At the DFT-PBEsol level, CaMgTl2BrCl5 (space group P1) shows a Br–neighbour distance averaged over the 2 closest atoms of 2.781 angstrom.